First-principles data

According to r²SCAN, W2Ni5Fe (space group #139) has a transverse elastic wave velocity in the polycrystal of 2.657 km/s and a θ_D from elastic constants of 392.9 K.